First-principles data

| Formula | Space group | Theory | Remark | Enthalpy of mixing ΔH_mix from the C2 end members ZnIn2Te2Se2 and ZnGa2Te2Se2 [meV per atom] |
|---|---|---|---|---|
| GaInZnTe2Se2 | C2 | rSCAN | doubtful: it includes the strain energy of another functional's geometry | 8.223 |